Computed values

TM gives Al₂AsSb in P4/mmm (-1.2% axial strain in the [110] direction) an atomic volume of 20.3 Å³ per atom.

TM gives Au₄Nb in I4/m (-0.8% axial strain in the [001] direction) an atomic volume of 17.0 Å³ per atom.